## Al vacancy near the interface of SiO2 on the polar faces of Al0.25Ga0.75N, interface 2: N-polar Al0.25Ga0.75N(000-1) against SiO2, site 3.9 Å into Al0.25Ga0.75N with 4 N neighbours
hybrid DFT (HSE06) results
remark: one site in one model; a metastable level; the defect moves or rebonds away from this site; not converged with the cell's size; a broken-symmetry spin state; this method missed its lab check; includes rebonding
vertical level above valence band of Al0.25Ga0.75N (charge +2 to +1): 2.92 eV
relaxation energy after the vertical transition (charge +2 to +1): 1.76 eV
mass-weighted displacement ΔQ between the charge states (+2/+1): 12.6 amu^½ Å

## adsorbate-free Co(0001) surface, ordered monolayer of the alkyne C20H38 (R-C≡CH → RCC* + ½ H2, R = octadecyl)
optB88-vdW on rev-vdW-DF2 geometries results
remark: this kind of calculation missed its lab check
packing density with the lowest energy per molecule (out of 3.81, 4.76 and 5.44): 4.76 molecules/nm²

## luzonite Ga0.75Al0.25As, substitutional strontium impurity at the aluminum site (Sr_{Al}), chemically ordered alloy
hybrid DFT (HSE06) results
distance from the Sr atom to its nearest neighbour, As (charge +1): 2.87 Å
displacement of the Sr atom from the lattice site (charge +1): 0.72 Å
distance from the Sr atom to its nearest neighbour, As (charge 0): 2.82 Å
displacement of the Sr atom from the lattice site (charge 0): 0.64 Å
distance from the Sr atom to its nearest neighbour, As (charge -1): 2.83 Å
displacement of the Sr atom from the lattice site (charge -1): 0.12 Å

## non-crystalline In–Ga–Zn oxide with [In]:[Ga]:[Zn] = 4:1:1, In atom (bonded to 6 O; 2.31 Å from the defect) at an O vacancy (charge +2; the missing O was bonded to 4 In; nearest metals In at 2.0 Å, In at 2.3 Å, In at 2.5 Å, In at 2.6 Å and In at 3.1 Å)
HSE06 on r2SCAN geometries results
remark: such values missed their lab check, which had only other elements; a learned potential made the glass; includes a lasting rearrangement of the glass
quadrupole coupling C_Q of ¹¹⁵In: 194 MHz

## monoclinic (P21/c) ZrO2 with S on 1.56% of the anion sites, stress-free, Zr32O63S cell
r2SCAN+rVV10 results
remark: not checked against measurements
mean optical permittivity: 5.03

## vacant O site near the interface of the HfO2/SiO2 stack on the (001) face of Si, 2.3 Å deep in a-SiO2 beyond interface no. 3 (second interface of SiO2 with HfO2), site bound to 2 Si
TASK results
remark: one site in one model; a metastable level in HSE06; includes a wider rearrangement of the stack; not converged with the cell's size; the same calculation in HSE06 missed its lab check
transition level above valence band of Si (+2/+1): 0.22 eV

## wurtzite ZnO (P63mc, #186), vacancy-vacancy pair (V_{Zn}–V_{O}), total magnetic moment 1 μB for q = +1 and 0 μB for q = 0
HISS + one-dimensional multiphonon theory with HSE06 coupling results
remark: near or past the s-wave limit, so it only shows fast capture; such values missed their lab check badly, and real capture can be far faster
direct multiphonon capture cross-section at 300 K (hole capture at charge 0): 7.7e-14 cm²

## silicon (100) surface in the 2×1 reconstruction with one chlorine atom at each end of every dimer, etch step (*Si)2(*SiCl)Si• + Cl2(g) → (*Si)2(*SiCl)SiCl + Cl(g) (the dangling bond taking Cl from Cl2), cell area 1.18 nm²
r2SCAN+rVV10 results
remark: its k-points omit Γ, so the gap may be too wide
lowest unoccupied level of the slab (after the step, with any gaseous product gone, relative to vacuum): -4.71 eV

## antiparallel bilayer of GaSe-type AlS midway between AbbA BaaB and AbbA CbbC stacking, stacking notation starts at the bottom, capitals mark anions
HSE06-D3(BJ) on r2SCAN+rVV10 geometries results
remark: not checked against measurements; sensitive to the layer spacing, which this method didn't relax
energy relative to AbbA BaaB stacking: 16.42 meV per unit cell

## the aqueous cleavage of the Si-N bond of Si(OH)3-NHSi(OH)3 (a cluster model of silicon nitride) by OH⁻ with N(CH3)4⁺, 3 further explicit waters, etchant at 1 mol/L, its parts already together, associative path
B3LYP-D4/C-PCM results
remark: this method missed its lab check; ωB97M-V's Si-N barriers are far below those from measured etch rates
Gibbs energy rise at 25 °C (between the two points that set ωB97M-V's barrier): 72.3 kJ/mol

## amorphous In-Zn oxide (In:Zn = 1:2), O atom (neighbours Zn at 1.97 Å (which has 4 O), Zn at 1.98 Å (4 O), Zn at 1.99 Å (5 O), In at 2.20 Å (5 O); 2.56 Å from the defect) at interstitial H (charge -1; as H on metal; nearest metals Zn at 1.8 Å, In at 1.9 Å, In at 2.3 Å, Zn at 2.8 Å and Zn at 3.2 Å)
DFT (r2SCAN) results
remark: such values missed their lab check; a learned potential made the glass; usually not the lowest form at this charge; includes a lasting rearrangement of the glass
quadrupole coupling C_Q of ¹⁷O: -1.91 MHz
field-gradient asymmetry η: 0.84

## beta-Ga2O3 (C2/m), Ca on Ga's site next to Si on Ga's site, charge +1, spin 1/2, on the Ga site with 4 O at a mean 1.84 Å and the Ga site with 6 O at a mean 2.00 Å, about C1 symmetry, nucleus: Si with 4 O at 1.62 to 1.66 Å, part of the defect, 4.82 Å from the atom with the most spin
r2SCAN on HSE06 geometries results
remark: the isotropic part lacks core polarization
isotropic ²⁹Si hyperfine coupling a: 0.10 MHz
axial ²⁹Si hyperfine coupling b (A∥ = a + 2b): -0.11 MHz

## the gas-phase dissociation PdF(hfac)⁺ → PdF + hfac⁺ (rearranged), hfac: hexafluoroacetylacetonato
ωB97M-V//ωB97X-D3(BJ) results
remark: not checked against measurements
dissociation energy at 0 K: 2.75 eV

## V_O near the interface of orthorhombic HfO2 with its (100) face on amorphous SiO2, 1.8 Å into the orthorhombic HfO2 from interface 1, total charge +1, reaction: H in the O vacancy → the vacancy + H on a nearby anion
DFT (r2SCAN) results
remark: one path at one site in one model; only H's modes are counted, with one too many at the saddle; not checked against measurements
zero-point correction to the forward barrier (with hydrogen): 0.021 eV
zero-point correction to the forward barrier (with deuterium): 0.015 eV
zero-point correction to the reverse barrier (with hydrogen): -0.109 eV
zero-point correction to the reverse barrier (with deuterium): -0.077 eV
zero-point correction to the reaction energy (with hydrogen): 0.131 eV
zero-point correction to the reaction energy (with deuterium): 0.092 eV

## α-cristobalite SiO2(101) with 4.9 single silanols per nm², band of the C-H stretch of CH2 bonded to C and N (mixed with the antisymmetric C-H stretch of CH2 bonded to two C; the highest in wavenumber of 3 such; one mode per cell) at the reacting site after the step O-H* + SiMe3(NC4H8) → O-SiMe2(NC4H8)* + CH4, 1.6 nm² cell
DFT (PBEsol) results
remark: the product may have lower forms
mean length of the stretching bonds: 1.102 Å

## Al3O3N with an amorphous structure, one N2 molecule, guest in the most stable position of one cell, its centre 1.58 Å from the nearest atom of the empty glass, nearest guest–host pair N–Al at 2.13 Å
PBE0-D3(BJ) on r2SCAN+rVV10 geometries results
remark: not checked against measurements; a learned potential made the glass; bonds of the glass change; for the intact gas, which may also react with the glass
solution energy (from the free gas, negative if bound): 1.62 eV

## wurtzite AlN, yttrium-yttrium pair (Y_{Al}–Y_{Al}), charge -1, spin 1/2, about Cs symmetry, nucleus: N with 4 Al at 1.87 to 1.94 Å, 3.64 Å from the atom with the most spin
hybrid DFT (HSE06) results
isotropic ¹⁴N hyperfine coupling a: 21.5 MHz
axial ¹⁴N hyperfine coupling b (A∥ = a + 2b): 1.02 MHz
net spin on the atom (in its Voronoi cell): 0.045 electrons
net s spin on the atom (in its PAW sphere): 0.007 electrons
net p spin on the atom (in its PAW sphere): 0.012 electrons

## reaction Ni(dmap)* + H* → Ni* + Hdmap* on Ni/Si-terminated NiSi(010) (axes b < a < c), Hdmap: 1-dimethylamino-2-propanol, dmap: 1-dimethylamino-2-propoxide
RPBE//rev-vdW-DF2 results
remark: only an estimate, as no saddle converged
activation barrier from the separately adsorbed reactants: 1.69 eV

## Ga-Zn-O in the amorphous phase (Ga:Zn at. ratio 1:2), Ga atom (bonded to 4 O; 3.52 Å from the defect) at an O vacancy (charge 0; the missing O was bonded to 1 Ga and 3 Zn; nearest metals Zn at 1.7 Å, Zn at 1.8 Å, Zn at 1.9 Å, Ga at 3.0 Å and Zn at 3.2 Å)
DFT (r2SCAN) results
remark: such values missed their lab check; a learned potential made the glass; includes a lasting rearrangement of the glass
quadrupole coupling C_Q of ⁷¹Ga: 10.8 MHz
field-gradient asymmetry η: 0.40

## ordered Hf0.5Zr0.5O2 (Pc, #7), substitutional zinc impurity at the hafnium site (Zn_{Hf}), total magnetic moment 0 μB for q = 0 and 1 μB for q = -1
DD-r2SCAN results
remark: a lower electronic state was found; one charge is never the lowest (negative U); one vibration describes it poorly; the carrier changes its orbital on the way; from an extrapolated curve; such barriers missed their lab check, and real ones can be far lower
classical capture barrier from the configuration-coordinate curves (electron capture at charge 0): 0.00 eV

## the reaction N2H4* + F* → NH2NH* + HF* on Ru(0001) precovered with 11.8 F per nm², 1.02 nm² cell
harmonic transition-state theory on rev-vdW-DF2 results
remark: this method missed its lab check on clean surfaces' barriers
log10 of the forward rate constant in s⁻¹ (200 °C, per site at unit coverages): 2.4
log10 of the forward rate constant in s⁻¹ (300 °C, per site at unit coverages): 4.3
log10 of the forward rate constant in s⁻¹ (400 °C, per site at unit coverages): 5.6

## OH-covered a-InGaZnO4 with 6.9 OH nm⁻², reaction O-H* + Si2Cl6 → O-Si(SiCl3)Cl2* + HCl (first ligand exchange; SiCl3 = trichlorosilyl), 1.16 nm² supercell
RPBE//r2SCAN+rVV10 results
remark: r2SCAN+rVV10 missed its lab check on barriers; a barrierless path may exist; a higher saddle may lie on the way; a lower path may exist; one patch of a glass that a learned potential made
transition-state energy (relative to the separated reactants): 0.79 eV
reverse barrier (from the adsorbed products): 0.61 eV

## NbB2 (P6/mmm, #191), aluminum diffusion by exchange with a vacancy, replacing niobium, with a niobium-site vacancy as its partner
RPBE on r2SCAN geometries results
remark: not checked against measurements; activation energies built on it missed their lab check
migration barrier (within the (001) plane): 4.99 eV
upper bound on the migration barrier (in all three dimensions): 7.73 eV
top of the highest hop in which the guest moves (above the lowest guest-vacancy pair): 1.23 eV

## bixbyite In2O3 (Ia-3), C on O's site next to interstitial H, net spin 0 μB at charge +3 and 1 μB at charge +2, in a metastable form at charge +3
hybrid DFT (HSE06) results
remark: it has rearranged away from the named sites; one charge is never the lowest (negative U); from an extrapolated curve; such barriers missed their lab check, and real ones can be far lower
classical capture barrier from the configuration-coordinate curves (electron capture at charge +3): 0.00 eV
Marcus capture barrier (electron capture at charge +3): 0.00 eV